DFT results

HfMn$_{10}$Si$_{2}$ (Cmcm)
functional: DFT-r2SCAN
site moments (Hf): -0.36 μB

BaLa$_{8}$Ir$_{5}$ (C2/m)
functional: DFT-r2SCAN
site moments (Ba): 0.09 μB

UHfN2 (R-3m)
functional: DFT-r2SCAN
site moments (U): 1.63 μB
site moments (N): -0.04 μB

FeNi$_{5}$Pt$_{2}$ (Pbam)
functional: DFT-r2SCAN
site moments (Fe): 3.29 μB
site moments (Pt): 0.37 μB

LiCuCo$_{3}$O$_{8}$ (C2/m)
functional: r2SCAN+U
site moments (Cu): -0.49 μB

MnPaO$_{5}$ (C2/c)
functional: DFT-r2SCAN
site moments (Mn): 2.28 μB

V6FeGa (Amm2)
functional: DFT-r2SCAN
site moments (Fe): 2.06 μB

BaEu(OH)$_{2}$Cl$_{2}$ (P3m1)
functional: DFT-r2SCAN
site moments (Eu): 6.77 μB

KEuSiS$_{4}$ (P2$_{1}$)
functional: DFT-r2SCAN
site moments (Eu): 6.35 μB

MoFe$_{11}$C$_{4}$ (P1)
functional: DFT-r2SCAN
site moments (Mo): -0.18 μB

CrNiRhIr (Pmm2)
functional: DFT-r2SCAN
site moments (Cr): 2.25 μB
site moments (Ni): -0.88 μB
site moments (Rh): -0.47 μB
site moments (Ir): -0.47 μB

Gd3In5O12 (Ia-3d)
functional: DFT-r2SCAN
site moments (Gd): 6.91 μB

Rb$_{2}$RuBr$_{6}$ (Fm-3m)
functional: r2SCAN+rVV10
site moments (Ru): 1.42 μB
site moments (Br): 0.04 μB

RbEuP4O12 (P21/c)
functional: DFT-r2SCAN
site moments (Eu): 5.93 μB

Na$_{3}$GaNp$_{3}$S$_{8}$ (R-3m)
functional: DFT-r2SCAN
site moments (Ga): 0.04 μB
site moments (Np): 3.42 μB

Rb$_{3}$PuBr$_{6}$ (P2$_{1}$/c)
functional: r2SCAN+rVV10
site moments (Pu): 4.80 μB